Q: What does AM05 give for GaAlO3 (R32, rhombohedral)?
A: The electron effective mass is 0.33 electron masses.

Task: estimate the PBE result for Ge2SiN4 (Cc, monoclinic) (at p = 4 GPa).
Answer: electron effective mass 0.32 electron masses

Q: What does PBEsol give for Pb2HfSnO6 (Pmm2, orthorhombic)?
A: The electron effective mass is 0.33 electron masses.

Q: What does LDA give for Ge4N4OS (Cm, monoclinic) ([010] axis strained uniaxially by -2%)?
A: The electron effective mass is 0.29 electron masses.

Task: estimate the PBE result for cubic lead zirconate (Pm-3m, cubic).
Answer: electron effective mass 0.28 electron masses

Task: estimate the PBE result for GaScN2 (P3m1).
Answer: electron effective mass 0.21 electron masses

Q: What does PBE give for SnSiC2 (P3m1, trigonal)?
A: The electron effective mass is 0.41 electron masses.

Q: What does PBEsol give for La3YSc4O12 (Im-3m, cubic)?
A: The electron effective mass is 0.61 electron masses.